Computed values

Within GGA-PBEsol, ordered Ga$_{0.5}$Al$_{0.5}$N [P4/nmm] is found to have a minimum optical phonon frequency ω$_{min}$ at the Γ point (imaginary modes negative) of 157.0 cm⁻¹, an average κ$_L$ at room temperature of 18.20 W/(m·K), a κ$_L$ perpendicular to c at room temperature of 20.26 W/(m·K), a phonon thermal conductivity along the c-axis at room temperature of 14.06 W/(m·K) and an average lattice thermal conductivity of the isotopically pure crystal at room temperature of 18.29 W/(m·K).
Ga2 Mg1 Se2 Te2 [C2] (+2% (100) biaxial strain, out-of-plane dimension fixed) was studied in GGA-PBEsol, where its minimum optical phonon frequency ω$_{min}$ at the Γ point (imaginary modes negative) equals 58.19 cm⁻¹, its direction-averaged optical dielectric constant equals 7.908 and its directionally averaged long-wavelength refractive index equals 2.812.
Within PET-OMat-S (machine-learned potential), Cd1 Pb1 Se4 Sn2 [C2/m] (+3% isotropic strain within the (010) plane) is found to have a minimum optical phonon frequency ω$_{min}$ at the Γ point (imaginary modes negative) of -57.89 cm⁻¹.
hcp Al (+1.6% strain applied along the [0001] axis) was studied in SevenNet-0 (machine-learned potential), where its minimum optical phonon frequency ω$_{min}$ at the Γ point (imaginary modes negative) equals 119.5 cm⁻¹.
Ge1 I4 Si3 Te4 [P1] (-1.5% isotropic strain within the (010) plane) was studied in r²SCAN+D3(BJ), where its minimum optical phonon frequency ω$_{min}$ at the Γ point (imaginary modes negative) equals 29.96 cm⁻¹.
Au2 Cu2 Sn1 [I4mm] was studied in HSE, where its minimum optical phonon frequency ω$_{min}$ at the Γ point (imaginary modes negative) equals 53.58 cm⁻¹.
Hf1 S2 Se4 Zr2 [P3m1] (+0.75% isotropic strain within the (0001) plane) was studied in rVV10, where its minimum optical phonon frequency ω$_{min}$ at the Γ point (imaginary modes negative) equals 20.25 cm⁻¹.
Cd2Hg4STe5 [P3m1] (+1% uniaxial strain along [1-100]) was studied in GGA-PBEsol, where its minimum optical phonon frequency ω$_{min}$ at the Γ point (imaginary modes negative) equals 14.81 cm⁻¹.
laitakarite (Bi$_4$Se$_2$S) (at 1.5 GPa) was studied in rVV10, where its minimum optical phonon frequency ω$_{min}$ at the Γ point (imaginary modes negative) equals 29.18 cm⁻¹.
Au2 Ca1 Ge2 [I4/mmm] was studied in HSE, where its minimum optical phonon frequency ω$_{min}$ at the Γ point (imaginary modes negative) equals 26.20 cm⁻¹.
Within GGA-PBEsol, Ag2 Be1 S4 Ti1 [I$\bar{4}$2m] is found to have a minimum optical phonon frequency ω$_{min}$ at the Γ point (imaginary modes negative) of 46.67 cm⁻¹.
Within PET-MAD-S 1.6 (machine-learned potential), Al4 Cu1 Pd1 Sc2 [Amm2] is found to have a minimum optical phonon frequency ω$_{min}$ at the Γ point (imaginary modes negative) of 128.4 cm⁻¹.